First-principles data

With PBE0-D3(BJ), we obtain for gaseous BCl2(dmae) (dmae: 2-dimethylaminoethoxo) a min. d(B-Cl) (central atom–ligand) of 1.823 Å, a maximum centre–ligand B–Cl bond distance of 1.870 Å, a B-O bond distance, center to ligand of 1.409 Å, a B-N bond distance, center to ligand of 1.662 Å, an IAO atomic charge at the B centre of 0.30 e and a QTAIM charge on the central B of 2.16 e.
Calculations on gaseous BCl3(OMe2) with PBE0-D3(BJ) yield a min. d(B-Cl) (central atom–ligand) of 1.814 Å, a maximum centre–ligand B–Cl bond distance of 1.827 Å, a B-O bond distance, center to ligand of 1.615 Å, an IAO atomic charge at the B centre of 0.17 e and a QTAIM charge on the central B of 2.08 e.